180° domain wall on the (21$\bar{3}$0) plane in wurtzite AgI, IDB* inversion domain boundary, kinks every 2½ unit cells, wall step by motion of these kinks | r²SCAN+rVV10 | mean bond length d$_{av}$ of Ag away from the domain wall 2.822 Å | Ag mean bond length (domain wall) 2.853 Å